diamond (carbon), Mg_C-Va_C pair, charge -3, spin 1/2, about Ci symmetry, nucleus: C with 4 C at 1.53 to 1.55 Å, 3.86 Å from the atom with the most spin, mean of 2 alike by DD-PBE0 on HSE06 geometries => isotropic ¹³C hyperfine coupling constant 6.91 MHz, b(¹³C) (where A∥ = a + 2b) 1.45 MHz, site spin magnetisation (Voronoi-cell integration) 0.009 electrons
4H-carborundum, phosphorus incorporated on the carbon sublattice complexed with vanadium incorporated on the silicon sublattice, 4H polytype, charge +1, spin 1/2, on the quasi-cubic site of C and the quasi-cubic site of Si, about Cs symmetry, nucleus: C with 4 Si at 1.86 to 1.89 Å, 4.03 Å from the atom with the most spin, mean of 2 alike by hybrid DFT (HSE06) => isotropic ¹³C hyperfine coupling constant 6.78 MHz, b(¹³C) (where A∥ = a + 2b) 0.93 MHz, site spin magnetisation (Voronoi-cell integration) 0.007 electrons, site-projected net spin of s character (PAW sphere) 0.001 electrons, PAW-sphere p spin population of the atom 0.004 electrons